First-principles data

formula  system  functional  remark  result
H₂(ads) → 2 H(ads) on Al-terminated Al₃Ta(110), I precoverage 6.5 nm⁻²  surface cell area 1.4 nm²  rev-vdW-DF2  not checked against measurements; the surface itself rearranges; the layer rearranges into a lower form than its reference; the layer has a lower arrangement that the search missed  reaction energy (each species adsorbed separately) -0.25 eV
SiH₃CH₃* → CH₃* + SiH₃* on Co/Si-terminated CoSi₂(110)  -  optB88-vdW//rev-vdW-DF2  not checked against measurements  reaction energy (each species adsorbed separately) -0.69 eV
AlH(CH₃)₂* → Al(CH₃)₂* + H* on Ni-precovered Al/Ni-terminated NiAl(110) (22.4 Ni/nm²)  surface cell area 0.94 nm²  optB88-vdW//rev-vdW-DF2  this method puts whole depositions too far uphill; the surface itself rearranges; the program warned about an electronic state; the layer rearranges into a higher form than its reference, and a lower one may exist; an adsorbed state may be short-lived; it may split as it lands  reaction energy (each species adsorbed separately) -0.02 eV
OH-terminated amorphous SiO₂ (4.1 OH nm⁻²)  reaction O-H* + O-Si(OH)3* → (O)2Si(OH)2* + H2O (condensation; following O-H* + SiCl4 → O-SiCl3* + HCl and then O-SiCl3* + H2O → O-SiCl2(OH)* + HCl and then O-SiCl2(OH)* + H2O → O-SiCl(OH)2* + HCl and then O-SiCl(OH)2* + H2O → O-Si(OH)3* + HCl; the grafted Si is bonded to one O of the surface), 1.45 nm² supercell  HSE06-D3(BJ)//r2SCAN+rVV10 with a CCSD(T) cluster correction  not checked against measurements; one patch of a glass that a learned potential made  reaction energy (to the separated products) 0.69 eV; reaction energy (to the adsorbed products, before desorption) 0.22 eV; desorption energy of the gaseous product 0.46 eV
bond-breaking step CH₂C* → CHC* + H* on nitrogen-precovered iridium (111), 3.9 N nm⁻²  surface cell area 1.03 nm²  optB88-vdW//rev-vdW-DF2  not checked against measurements  reaction energy (each species adsorbed separately) 0.93 eV
the reaction HCOOH* → HCO* + OH* on Rh(211) precovered with 1.7 acac per nm²  1.78 nm² cell, acac: acetylacetonate  rev-vdW-DF2  not checked against measurements  reaction energy (each species adsorbed separately) -0.59 eV
hydroxylated monoclinic ZrO2(-111), with 2.3 terminal OH, 2.3 bridging OH and 2.3 H2O per nm²  etch step *Zr + *OH + HI(g) → *Zr-I + H2O(g) (HI turning OH into H2O), 1.33 nm² cell  rev-vdW-DF2//r2SCAN+rVV10  not checked against measurements  reaction energy (from the separated reactants to the separated products) -0.47 eV; reaction energy (from the separated reactants to the adsorbed products, before desorption) -1.52 eV; desorption energy of the gaseous product 1.05 eV
hydroxylated monoclinic-phase HfO₂(1̄11) slab with 2.3 on-top OH, 2.3 bridging OH and 2.3 H₂O per nm²  reaction O-H* + SiH3(NiPr2) → O-SiH3* + HNiPr2 (first ligand exchange), 1.31 nm² surface cell  rev-vdW-DF2//r2SCAN+rVV10  not checked against measurements; the by-product is still bonded  reaction energy (from the separated reactants to the adsorbed products, before desorption) -0.93 eV; desorption energy of the gaseous product 0.87 eV
hydroxylated anatase TiO₂(001) (4.7 terminal OH nm⁻²)  reaction O-H* + Zr(NMe2)4 → O-Zr(NMe2)3* + HNMe2 (first ligand exchange), 1.28 nm² surface cell  rev-vdW-DF2//r2SCAN+rVV10  not checked against measurements  reaction energy (from the separated reactants to the separated products, at the best site found) -1.54 eV
the reaction SiH3Cl* → SiH3* + Cl* on Si-terminated PtSi(011) (axes b < a < c) precovered with 17.7 Pt per nm²  1.58 nm² cell  r2SCAN+rVV10//rev-vdW-DF2  not checked against measurements; an adsorbed state may be short-lived; it may split as it lands; a bond is so stretched that an adsorbate may be little more than its pieces  reaction energy (each species adsorbed separately) -1.38 eV
non-crystalline SrTiO₃  reaction Sr-O + NH3 → Sr-NH2 + H-O of one molecule with one Sr-O bond, at one 2.5 Å bond picked as typical, with the attacked Sr bonded to 8 O, and the leaving O to 1 Ti and 4 Sr at angles of 87°, 95°, 104° and 105° to the bond  rev-vdW-DF2 on r2SCAN+rVV10 geometries  the same calculation in r2SCAN+rVV10 missed its lab check on reaction energies; a learned potential made the glass; other bonds change too; the search is unsure in glasses with a metal; the attacked bond doesn't fully break  reaction energy (from the free gas and the empty glass, negative if favourable) 1.21 eV
elementary step NH₃(ad) → NH₂(ad) + H(ad) on acac-modified Mo(110) (ligand density 1.7 nm⁻²)  1.75 nm² cell, acac: acetylacetonate  r2SCAN+rVV10//rev-vdW-DF2  not checked against measurements; the search may have missed a lower arrangement of the layer  reaction energy (each species adsorbed separately) -1.07 eV
reaction Zr(CH3)* + H* → Zr* + CH4* on Si-terminated ZrSi2(021) (axes c < a < b)  -  r2SCAN+rVV10//rev-vdW-DF2  this method puts whole depositions too far uphill  reaction energy (each species adsorbed separately) 0.45 eV
acac detachment on Al/Ru-terminated RuAl(110) (Al(CH₃CH(CH₂)CH₃)(acac) → Al(CH₃CH(CH₂)CH₃) + acac, all species adsorbed)  acac: acetylacetonate  r2SCAN+rVV10//rev-vdW-DF2  this method puts whole depositions too far uphill; the slab's lower magnetic state isn't used  reaction energy (each species adsorbed separately) 0.68 eV
reaction Si(CH3)2(OCH(CH2N(CH3)2)(CH3))* → dmap* + Si(CH3)2* on Ni(111)  dmap: 1-dimethylamino-2-propoxide  RPBE//rev-vdW-DF2  not checked against measurements  reaction energy (each species adsorbed separately) 0.05 eV
SiH₃Cl* dissociation to SiH₂Cl* + H* over Si-precovered, Si-terminated tetragonal WSi₂(112) (14.5 adatoms/nm²)  surface cell area 1.24 nm²  RPBE//rev-vdW-DF2  not checked against measurements; the surface itself rearranges; the layer rearranges into a lower form than its reference; an adsorbed state may be short-lived; the search may have missed a lower arrangement of the layer  reaction energy (each species adsorbed separately) -1.31 eV
the reaction H2O* + Cl* → HCl* + OH* on Si/Ti-terminated Ti5Si3(0001)  -  rev-vdW-DF2  not checked against measurements; the program warned about an electronic state  reaction energy (each species adsorbed separately) 0.88 eV
the reaction CH2CH* → C2H2* + H* on Si/Ti-terminated C54-TiSi2(131) (axes a < b < c)  -  optB88-vdW//rev-vdW-DF2  not checked against measurements  reaction energy (each species adsorbed separately) 0.13 eV
a-SiOₓ (x = 1.75, Si₄₀O₇₀ model)  reaction Si-O + HBr → Si-Br + H-O of one molecule with one Si-O bond, single site selected for low E_TS, d(Si–O) = 1.63 Å, θ(Si–O–Si) = 129°, attacked Si bonded to 3 O + 1 Si, leaving O to 2 Si  rev-vdW-DF2 on r2SCAN+rVV10 geometries  the same calculation in r2SCAN+rVV10 missed its lab check on reaction energies; the glass is a bond-switching model  reaction energy (from the free gas and the empty glass, negative if favourable) 0.14 eV
the reaction MoO(OH)Cl2* + H* → MoOCl2* + H2O* on Si-terminated Mo5Si3(110)  -  rev-vdW-DF2  this method puts whole depositions too far uphill; a bond is so stretched that an adsorbate may be little more than its pieces  reaction energy (each species adsorbed separately) 0.95 eV
reaction Al(hfac)Cl2* → Al(hfac)Cl* + Cl* on Al/Cu-terminated η2-CuAl(001) (axes b < c < a)  hfac: hexafluoroacetylacetonate  r2SCAN+rVV10//rev-vdW-DF2  this method puts whole depositions too far uphill  reaction energy (each species adsorbed separately) -0.27 eV
reaction AlH(N(CH3)3)* → Al(N(CH3)3)* + H* on Al-terminated D023-ZrAl3(110)  -  r2SCAN+rVV10//rev-vdW-DF2  this method puts whole depositions too far uphill  reaction energy (each species adsorbed separately) -0.02 eV
reaction Ni(tmeda)Cl2* + H* → Ni(tmeda)Cl* + HCl* on Ni/Si-terminated NiSi(010) (axes b < a < c)  tmeda: tetramethylethylenediamine  RPBE//rev-vdW-DF2  this method puts whole depositions too far uphill; may include a sideways shift of the top layer, which this method favours  reaction energy (each species adsorbed separately) 0.77 eV
conversion of surface-bound cyclo[CCH(O)CHCHCH] to cyclo[C(O)CCHCHCH] by O adatoms, with OH* as co-product, on Cu(111)  -  optB88-vdW//rev-vdW-DF2  not checked against measurements  reaction energy (each species adsorbed separately) -0.70 eV
non-crystalline GeSe₂  reaction Se-Se + H2 → Se-H + H-Se of one molecule with one Se-Se bond, at one 2.31 Å bond picked for a low transition state and for a low product, with the attacked Se bonded to 1 Se and 1 Ge, and the leaving Se to 1 Se and 1 Ge at an angle of 100° to the bond  PBE0-D3(BJ) on r2SCAN+rVV10 geometries  the same calculation in r2SCAN+rVV10 missed its lab check on reaction energies; a learned potential made the glass  reaction energy (from the free gas and the empty glass, negative if favourable) -0.41 eV
clean ZnO(101̄0) surface (wurtzite, B4)  reaction SiCl3* → SiCl2* + Cl* (further dissociation; following Si2Cl6 → SiCl3* + SiCl3*; the grafted Si is bonded to one O of the surface; SiCl3 = trichlorosilyl), 1.34 nm² surface cell  RPBE//r2SCAN+rVV10  not checked against measurements  reaction energy -0.94 eV
otherwise bare β2(2×4)-reconstructed InAs(001) surface  reaction C2H5* + H* → C2H6(g) (recombinative desorption) at a threefold atom at the trench's edge and the dimer atom that it bears (In-C2H5 and As-H), 2.96 nm² surface cell  rev-vdW-DF2//r2SCAN+rVV10  not checked against measurements  reaction energy (to the separated products) -0.44 eV; reaction energy (to the adsorbed products, before desorption) -0.69 eV; desorption energy of the gaseous product 0.24 eV
Al(CH₃)₃* → Al(CH₃)₂* + CH₃* step on a mixed Al/Ir-terminated IrAl(110) slab carrying 9.8 co-adsorbed F per nm²  surface cell area 1.02 nm²  optB88-vdW//rev-vdW-DF2  this method puts whole depositions too far uphill; the surface itself rearranges; the layer rearranges into a higher form than its reference, and a lower one may exist; an adsorbed state may be short-lived; it may split as it lands; the layer has a lower arrangement that the search missed; the search may have missed a lower arrangement of the layer; may include a further rebuilding of the surface  reaction energy (each species adsorbed separately) -0.86 eV
Mo(NH)I₃(ad) → MoNI₃(ad) + H(ad) on β-Mo₂N(001) (Mo/N-terminated)  -  RPBE//rev-vdW-DF2  this method puts whole depositions too far uphill; the program warned about an electronic state  reaction energy (each species adsorbed separately) 0.10 eV
elementary step Si₂H₆(ads) + Br(ads) → SiH₃SiH₂(ads) + HBr(ads) on tetragonal MoSi₂(112) (Si termination) precovered with 6.5 Br nm⁻²  surface cell area 1.24 nm²  r2SCAN+rVV10//rev-vdW-DF2  not checked against measurements; the surface itself rearranges; the layer rearranges into a higher form than its reference, and a lower one may exist; the layer has a lower arrangement that the search missed  reaction energy (each species adsorbed separately) 0.97 eV
β-Si₃N₄(0001) with surface group densities of 6.0 nm⁻² for NH₂ and 6.0 nm⁻² for NH  etch step (*N)2HfF2 + HF(g) + H2O(g) → (*N)HfF3 + *NH + H2O(g) (HF breaking the Hf-N back bond, with H2O as the proton's relay; once the site has reacted with 1 HF; Hf in place of the reacting Si atom; the site also has a dative bond to *NH; the site also has a dative bond to *NH2), 1.50 nm² surface cell  r2SCAN+rVV10  not checked against measurements; other bonds change too  reaction energy (from the separated reactants to the separated products, at the best site found) -1.50 eV
otherwise H-covered InN(0001)-2×2 with N adatoms  reaction C2H5* + H* → C2H6(g) (recombinative desorption) at an adatom and the nearest rest atom (N-C2H5 and In-H), 1.30 nm² cell  HSE06-D3(BJ)//r2SCAN+rVV10  not checked against measurements; a structure isn't fully relaxed  reaction energy (to the separated products) 2.01 eV; desorption energy of the gaseous product 0.43 eV